Calculated properties

compound; space group; case; theory; remark; result; expt.
brownmillerite-type Ca₂Al₂O₅; -; Ag_Al center (4-fold site), 1 out of 8; GGA-PBEsol; doubtful; "net spin magnetisation per cell 0.193 μ_B; highest spin magnetic moment among all atomic sites 0.030 μ_B"; -
Nb₂VMo₅; I4/mmm; -; PET-MAD-S 1.6 (machine-learned potential); -; "elastic stiffness coefficient c44 64.14 GPa; ν (Hill average) 0.284"; -
GeI₂; P6₃mc; atomically thin sheet, layer count 1; LDA; -; valence band maximum below the vacuum level 5.85 eV; -
W₄Mo₃; R3m; (112̄0) surface, 6.7-Å-thick slab; GGA-PBEsol; -; workfunction 4.86 eV; -
SnS; P2₁2₁2₁; (001) surface, 13.9-Å-thick slab; WC; -; E_vac − E_CBM 3.58 eV; SnS (Pnma): electron affinity 3.65 eV (single crystal, 300 K, XPS and IPES)
Mg3Ag4Al; I4/mmm; Cd substituting for Mg (14-fold site), 1 in 15; LDA; -; density of states within about 0.4 eV of the Fermi energy 0.244 states/eV per atom; -
Mg₃La₃Ir₂Au; P31m; Mgᵢ× center, 27-site supercell, all Δμ = 0 relative to the elemental phases; rVV10; doubtful: it includes the strain energy of another functional's geometry; defect formation enthalpy ΔHf 3.51 eV; -
Ba₄GaO; Pmn2₁; -; GGA-PBEsol; -; enthalpy of formation -0.96 eV per atom; -
BiSb₇; R3m; -; LDA; doubtful: it includes the strain energy of another functional's geometry; mixing energy relative to Bi and Sb in the R3̄m structure 4.184 meV atom⁻¹; -
InAl₄As₃Sb₂; Cm; -; HSE; -; computed lowest direct band-gap energy E_dir 1.739 eV; -
Ti₅Al₂CN₂; R3̄m; V_Ti× center (next to 3 C), 40-site supercell, all Δμ = 0 relative to the elemental phases; GGA-PBEsol; -; defect formation enthalpy ΔHf 5.86 eV; -
HfPd₄Al₃; R3̄m; Nb_Hf center, 1 out of 4; r²SCAN+rVV10; -; energy of substitution 1.38 eV; -
Ir₃Cu₄Al₃; P2/m; (100) surface, 11.3-Å-thick slab; HSE; doubtful: it includes the strain energy of another functional's geometry; surface energy γ 1.88 J/m^2; -
BaInP; P4/nmm; (110) surface, 9.6-Å-thick slab; HSE; -; computed band gap 0.00 eV; -
CdTe; Pbca; (110) surface, 9.0-Å-thick slab; r²SCAN; -; E_vac − E_CBM 4.13 eV; CdTe (F-43m): electron affinity 4.28 eV (p-type)
YbMn2Ge2; I4/mmm; (100) surface, 5.8 Å film; GGA-PBEsol; -; "spin polarization around the Fermi energy -38.63 %; highest spin magnetic moment among all atomic sites 2.731 μ_B"; -
AgSbSe3; C2/m; neutral Se-on-Ag antisite, 30-atom cell; HSEsol; -; density of states within about 0.4 eV of the Fermi energy 0.349 states/eV per atom; -
Pd4AuIn; C2/m; (010) surface, 7.8 Å film; GGA-PBEsol; -; surface energy γ 1.68 J/m^2; -
In₄Se₃S; Imm2; As_Se center (site 1 of 3), 1 out of 12; LDA; doubtful: it includes the strain energy of another functional's geometry; energy of substitution 1.54 eV; -
CdHg₄Se₄Te; I4̄m2; (100) surface, 8.8-Å-thick slab; GGA-PBEsol; -; computed lowest direct band-gap energy E_dir 0.505 eV; -
Ga₇N₄P₃; Cm; As_N center (site 2 of 4), 1 out of 12; r²SCAN; -; "cell length a 6.081 Å; lattice parameter b 3.512 Å; length of lattice vector c 20.28 Å; doped-site bond distance d_avg, averaged over the 4 nearest neighbours 2.384 Å; change in average atomic volume 3.321 %"; -
Ag₂GeTe₃; Cm; -; GGA-PBEsol; -; cell volume per atom 30.3 A^3/atom; -
La₂Au₄Ga₃Sb; P4̄m2; Ga_La× center, 30-atom supercell; GGA-PBEsol; doubtful: this method may have relaxed the cell to another structure than the given one; density of states within about 0.4 eV of the Fermi energy 0.493 states/eV per atom; -
Y₂Au₃Ga₄Al; C222; Hf_Y center, 1 out of 6; PET-MAD-S 1.6 (machine-learned potential); -; energy of substitution 2.11 eV; -